Simulation summary

Compound & Symmetry & Case & Theory & Remark & Result \\
\hline
SrAuSnF7 & P2/m & - & r²SCAN & - & volume 15.5 Å³ per atom \\
SrZnNiO$_{3}$ & C2/m & - & r2SCAN+U & the magnetic order is undecided & largest atomic moment 1.67 μB; magnetisation 0.33 T; lead of parallel spins over the best other order 0.0 meV per magnetic atom \\
Mg$_{3}$V$_{2}$O$_{5}$ & R$\bar{3}$m & - & r2SCAN+U & - & energy of formation -2.68 eV per atom \\
Y$_{3}$NiBSe$_{7}$ & P6$_{3}$ & double counting: following, bands: pbesol, kelvin: 600 & PBEsol+DMFT at 600 K, paramagnetic & - & gap of the paramagnet by DMFT 2.0 eV; paramagnet's largest lasting local moment along one axis by DMFT 1.75 μB; largest instantaneous local moment along one axis by DMFT 1.84 μB \\
CeScCdH7 & Cm & - & r2SCAN+rVV10 & - & energy of formation -0.37 eV per atom \\
AgBi$_{3}$ & P$\bar{3}$m1 & - & r2SCAN+rVV10 & - & volume 30.8 Å³ per atom \\
YAlAs$_{2}$ & P3m1 & - & r2SCAN+rVV10 & - & net moment 0.00 μB per atom \\
CuNi$_{2}$PtO$_{5}$ & Imma & - & r2SCAN+U & - & calculated band gap 0.00 eV \\
ScGaAl$_{2}$O$_{6}$ & Pna2$_{1}$ & - & r²SCAN & - & energy of formation -3.11 eV per atom \\
V$_{2}$O$_{5}$ & C2/c & - & r²SCAN & - & shear modulus 18 GPa; Young's modulus 45 GPa \\
Cs2CaMgMn2Bi4 & P42/mcm & - & r²SCAN & - & net moment 0.80 μB per atom \\
CaTiSe$_{2}$ & C2/m & - & r²SCAN & - & volume 22.4 Å³ per atom \\
AuSn5Ge & R3m & - & r²SCAN & - & net moment 0.00 μB per atom \\
CrFeAl$_{10}$ & P312 & - & r²SCAN & - & shear modulus 69 GPa; Young's modulus 165 GPa \\
Be6C2O3 & R-3c & - & diffusion Monte Carlo on cohesion (with LDA's fixed nodes, against r2SCAN) & - & correction by diffusion Monte Carlo to the cohesive energy -0.22 eV per atom \\
NpBN & Cmcm & - & r²SCAN & - & energy of formation -1.24 eV per atom \\